rhombohedral K₈Na₃Tl₁₃ [R3̄m] / DFT-HSE06 (remark: doubtful: it includes the strain energy of another functional's geometry) / formation energy: -0.15 eV per atom
cubic Ir₃InB [Pm3̄m], neutral boron-site vacancy (V_B), simulation box of 40 atoms / DFT-r2SCAN / mean outward shift of the defect site's first shell of neighbours: -0.068 Å / largest shift of a host atom: 0.068 Å
RhPd₄Ni₄, (100) surface slab, thickness: approx. 8 Å, indexing: ordered cell, substitution: Pt for outermost Ni / DFT-HSE06 (remark: doubtful) / work function: 5.00 eV
tetragonal CaRh₂GeP [I4mm], indium replacing germanium (In_Ge), In doping level: 11.1% / DFT-PBEsol / density of states within about 0.4 eV of the Fermi level: 0.467 states/eV per atom
Ta₂Se, atomically thin sheet / mBEEF / density of states within about 0.4 eV of the Fermi level: 0.592 states/eV per atom
tetragonal Hf₂Co₂Au [P4/mbm], (100) surface plane, thickness t = 3.5 Å / DFT-r2SCAN / density of states within about 0.2 eV of the Fermi level: 0.601 states/eV per atom / largest spin moment on one atom: 1.366 μB
HfPt5Pb2 [I4/mmm] / DFT-HSE06 / volume: 18.2 Å³ per atom
monoclinic In₂Ga₂AlN₅ [Cm], arsenic replacing nitrogen (As_N) (next to 2 Ga and 2 In), substitution level 1/25 / DFT-HSE06 / calculated widest gap near the Fermi level: 1.406 eV / calculated gap between filled and empty levels: 1.406 eV
monoclinic SrZrAs₂O₈ [C2/m] / r2SCAN+rVV10 (remark: doubtful) / electron effective mass: 1.00 electron masses
monoclinic Ga₄PAs₂Sb [Pm], neutral gallium-site vacancy (V_Ga) (next to 3 As and 1 Sb), supercell size: 32 atoms, reference: pure elements / r2SCAN+rVV10 (remark: doubtful: it includes the strain energy of another functional's geometry) / formation energy: 2.55 eV
orthorhombic Ag₃PTe₄ [Pmn2₁], (110) surface plane, thickness t = 11.3 Å / r2SCAN+SOC (remark: doubtful: it includes the strain energy of another functional's geometry) / surface energy: 0.10 J/m²
trigonal HgSbAs [P3m1], (112̄0) surface plane, thickness t = 4.0 Å / r2SCAN+SOC / calculated band gap: 0.31 eV
trigonal CsRbZn₂P₂ [P3̄m1] / DD-r2SCANH / calculated widest gap near the Fermi level: 1.502 eV / calculated gap between filled and empty levels: 1.502 eV
monoclinic HfZrMo₄O₁₆ [C2/m] / rev-vdW-DF2 / hole mass (harmonic mean over directions): 2.346 m_e / energy of mixing from ZrMo2O8 and HfMo2O8 in the C2/m structure: 0.049 meV/atom
PtSnSe [Pca21] / DFT-HSE06 / electron effective mass: 0.16 electron masses
hexagonal Ta₂RuFe₃ [P6₃/mmc], (101̄0) surface plane, thickness t = 12.4 Å / HSE12 / magnetic moment: 1.52 μB per atom
YSc4 [I4/mmm] / DFT-r2SCAN / density of states within about 0.4 eV of the Fermi level: 1.784 states/eV per atom
tetragonal RhPt₃ [P4/mmm], (110) surface plane, thickness t = 5.8 Å / DFT-r2SCAN / mean distance to the nearest neighbour: 2.694 Å / distance between the film's outermost nuclei: 3.817 Å / shortest distance between two atoms: 2.668 Å
hexagonal KSrSb [P6₃/mmc] / r2SCAN+SOC / hole mass (harmonic mean over directions): 0.194 m_e
triclinic MnCr₂Se₄ [P1̄] / TASK / largest spin moment on one atom: 4.333 μB
PbCdZn2Se4 [I-4], (100) surface, 15.3 Å film / DFT-PBEsol / electron affinity: 3.76 eV
trigonal Pd₂Si [P31m], manganese replacing palladium (Mn_Pd) (11-fold site), substitution level 1/18 / DFT-HSE06 (remark: doubtful: it includes the strain energy of another functional's geometry) / substitution energy: 0.73 eV
hexagonal TaMo₂C [P6₃/mmc], (112̄0) surface plane, thickness t = 7.5 Å / DFT-PBEsol / work function: 4.01 eV
cubic Gd₄Sb₃ [I4̄3d], zirconium replacing gadolinium (Zr_Gd), substitution level 1/16 / DFT-HSE06 / substitution energy: 1.30 eV